Task: estimate the PBEsol result for La-doped monoclinic HfO₂ (P21/c) with La on 12.5% of cation sites and charge-compensating vacancies on 3.12% of O sites (polar-phase (001) in-plane lattice, ε∥ = +2%, this phase in its lowest-energy epitaxial orientation, single quasirandom Hf₂₈La₄O₆₂ supercell) (remark: not checked against measurements).
Answer: calculated band gap (counting any defect levels) 3.69 eV

Q: What does HSE06 give for the Ge-Fe pair (Ge_Ga–Fe_Ga) in GaN (spin-polarized, total moment 5 μB at charge state +1 and 4 μB at charge state 0) (remark: such barriers missed their lab check, and real ones can be far lower)?
A: The classical capture barrier from the configuration-coordinate curves (electron capture at charge +1) is 0.12 eV, the Marcus capture barrier (electron capture at charge +1) is 0.11 eV, the classical capture barrier from the configuration-coordinate curves (hole capture at charge 0) is 1.25 eV and the Marcus capture barrier (hole capture at charge 0) is 1.27 eV.

Q: What does r²SCAN+rVV10 give for a top Sc atom (originally bonded to 5 F) carrying 2 N2H4 on ScF₃(100) surface at its five-coordinated site (1.62 nm² surface cell) (remark: a state may be metastable; includes a rearrangement of the surface)?
A: The Bader charge of the Sc atom is 2.25 e, the total Bader charge of the ligands is 0.23 e, the outward displacement of the Sc atom is 0.14 Å, the length of the Sc atom's shortest bond to the surface is 2.01 Å and the number of the Sc atom's remaining bonds to the surface is 5.

Q: What does rev-vdW-DF2 give for the reaction Hf(NH3)F4* → Hf(NH3)F3* + F* on Hf/N-terminated HfN(100) (remark: this method missed its lab check)?
A: The activation barrier from the adsorbed reactant is 1.22 eV.

Q: What does HSE06 give for the Y-Hf pair (Y_Al–Hf_Al) in AlN (lowest-energy structure taken separately for each charge) (remark: not checked against measurements)?
A: The change in formation energy at a hydrostatic volume change of -1.5% (charge +1, Fermi level at the valence band top) is 406 meV, the change in formation energy at a hydrostatic volume change of +1.5% (charge +1, Fermi level at the valence band top) is -394 meV, the change in formation energy at -2% biaxial strain in the (001) plane (charge +1, Fermi level at the valence band top) is 825 meV, the change in formation energy at +2% biaxial strain in the (001) plane (charge +1, Fermi level at the valence band top) is -839 meV, the change in formation energy at -1% strain under uniaxial stress along [100] in the most favourable orientation (charge +1, Fermi level at the valence band top) is 139 meV and the change in formation energy at +1% strain under uniaxial stress along [100] in the most favourable orientation (charge +1, Fermi level at the valence band top) is -153 meV.

Task: estimate the harmonic transition-state theory on optB88-vdW//rev-vdW-DF2 result for the reaction Ni(tmeda)Cl2* → NiCl2* + tmeda* on Ni/Si-terminated NiSi(111) precovered with 3.9 I per nm² (1.54 nm² cell, tmeda: tetramethylethylenediamine) (remark: the same calculation in rev-vdW-DF2 missed its lab check on clean surfaces' barriers; the path may rise further; only an estimate, as no saddle converged; may be too fast, as any rise to the separated fragments isn't counted).
Answer: log10 of the forward rate constant in s⁻¹ (200 °C) 7.9, log10 of the forward rate constant in s⁻¹ (300 °C) 8.6 and log10 of the forward rate constant in s⁻¹ (400 °C) 9.1

Task: estimate the optB88-vdW//rev-vdW-DF2 result for the reaction MoCl5* → MoCl4* + Cl* on Mo(321) precovered with 16.2 B per nm² (1.11 nm² cell) (remark: the same calculation in rev-vdW-DF2 missed its lab check on clean surfaces' barriers; it may split as it lands; the search may have missed a lower arrangement of the layer).
Answer: activation barrier from the adsorbed reactant 0.18 eV

Q: What does HSE06 give for an As vacancy near the interface of Al₂O₃ on cation-terminated In₀.₅Ga₀.₅As(001) (interface 1 (Al₂O₃ on the upper cation-terminated (001) face of In₀.₅Ga₀.₅As), 2.0 Å into In₀.₅Ga₀.₅As, bonded to 2 Ga + 2 In) (remark: one site in one model; one charge is only metastable; includes a wider rearrangement of the stack; this method missed its lab check)?
A: The transition level above valence band of In0.5Ga0.5As (+3/+1) is -0.44 eV, the transition level below conduction band of In0.5Ga0.5As (+3/+1) is 0.96 eV, the transition level above valence band of amorphous Al2O3 (+3/+1) is 1.93 eV, the transition level below conduction band of amorphous Al2O3 (+3/+1) is 3.50 eV, the transition level above valence band of In0.5Ga0.5As (+2/+1) is -1.09 eV and the transition level below conduction band of In0.5Ga0.5As (+2/+1) is 1.61 eV.

Q: What does DD-RSH-CAM give for Ta on Mg's site in MgAl2O4 spinel in Fd-3m?
A: The zero phonon line (hole capture at charge +2) is 5.01 eV, the relaxation energy (hole capture at charge +2) is 1.44 eV, the mean phonon energy (hole capture at charge +2) is 96 meV, the lower bound on the Huang Rhys factor (hole capture at charge +2) is 15.1, the classical barrier to nonradiative capture (hole capture at charge +2) is 2.20 eV and the emission peak if radiative (hole capture at charge +2) is 3.57 eV.

Q: What does BEEF-vdW on rev-vdW-DF2 geometries give for an ordered monolayer of the carboxylic acid C9H18O2 (R-COOH → RCOO* + H*, R = octyl, H* on a surface anion) on bare wurtzite ZnO(10-10) (4.47 molecules per nm², 3 per cell) (remark: this kind of calculation missed its lab check; such changes were mostly too negative)?
A: The change in work function on coating (the step in the vacuum level, with no band bending) is -0.52 eV.

Q: What does r2SCAN give for an O atom (bonded to 1 Ga and 2 Zn; 3.24 Å from the defect) at an O vacancy holding one H (charge -1; as H on metal; the missing O was bonded to 4 Zn; nearest metals Zn at 1.6 Å, Zn at 1.7 Å, Zn at 1.7 Å, Zn at 2.2 Å and Zn at 3.5 Å) in amorphous Ga-Zn oxide (Ga:Zn = 1:5) (remark: such values missed their lab check; a learned potential made the glass; metals trap two of the electrons, and in HSE06 such forms are almost never as stable as charge +1)?
A: The quadrupole coupling C_Q of ¹⁷O is 4.75 MHz and the field-gradient asymmetry η is 0.66.

Task: estimate the rev-vdW-DF2 result for gaseous Y(C12H22NO2)3 (C12H22NO2 has SMILES CCC(C=C([O-])C(C)(C)C)=NCCOC) (from the crystal with space group P21/c, 4 formula units per primitive cell, hypothetical packing copied from the Er analogue).
Answer: dipole moment 3.86 D, mean Y-O bond length 2.291 Å and mean Y-N bond length 2.481 Å

Q: What does rev-vdW-DF2 give for an isolated Zr atom adsorbed on the basal plane of single-layer 1T-ZrS₂ (remark: the same calculation in r2SCAN+rVV10 missed its lab check on barriers)?
A: The hopping diffusion barrier in the easiest direction is 0.945 eV.

Task: estimate the PBEsol result for wurtzite Al0.75Sc0.25N with O on 6.25% of the anion sites and compensating vacancies on 2.08% of the cation sites ((0001) film at +3% biaxial strain, one quasi-random Al35Sc12N45O3 cell, uniform polarization reversal through the layered hexagonal structure) (remark: not checked against measurements).
Answer: switching barrier 76.1 meV per formula unit and energy of the reversed state relative to the start, with the dopants left in place 7.3 meV per formula unit

Task: estimate the HSE06 result for an Ag interstitial defect (Agᵢ) in rhombohedral Sb₂Te₃ (Δμi = 0 for all elements, relative to the elemental phases) (remark: an unsure finite-size correction; a lower state may be missing; not checked against measurements).
Answer: formation energy with Fermi level in mid gap 0.47 eV, most stable charge with Fermi level in mid gap 1 e and formation energy with Fermi level at valence band top (charge +1) 0.23 eV

Q: What does optB88-vdW on rev-vdW-DF2 geometries give for an ordered monolayer of the sulfonic acid C12H26O3S (R-SO3H → RSO3* + ½ H2, R = dodecyl) on bare Al(111) (remark: not checked against measurements; a thicker slab binds a little more weakly; a small difference, which magnifies errors)?
A: The reaction energy per added molecule (on going from 3.63 to 4.15 per nm², negative if favourable) is -3.5 eV and the reaction energy per added molecule (on going from 4.15 to 4.84 per nm², negative if favourable) is -2.9 eV.